WZrSi (space group P$\bar{6}$2m) by PBEsol (remark: doubtful) -> ρ$_{ph}$(300 K) in the ab plane 222.5 μΩ·cm, phonon-limited resistivity along the c axis at room temperature 67.48 μΩ·cm, λ$_{e}$-ph 1.157, electronic MFP λ$_{e}$ (T = 300 K) 1.435 nm